Calculated properties

[rev-vdW-DF2] Ru(EtCp)(dmpd) adsorbed on Ru(0001) precovered with 10.1 H per nm², 1.59 nm² cell, dmpd: 2,4-dimethylpentadienyl (remark: the search may have missed a lower arrangement of the layer): shortest bond from adsorbate H to surface Ru = 2.00 Å, longest Ru-C bond length within the adsorbate = 2.22 Å, longest C-C bond length within the adsorbate = 1.53 Å